First-principles data

Task: estimate the PET-MAD-S 1.6 (machine-learned potential) result for B2 ScRu (Pm-3m) (remark: without LO-TO splitting).
Answer: highest zone-center phonon 207 cm⁻¹

Task: estimate the PET-OMAD-S (machine-learned potential) result for hexagonal vanadium diboride (remark: without LO-TO splitting).
Answer: highest zone-center phonon 932 cm⁻¹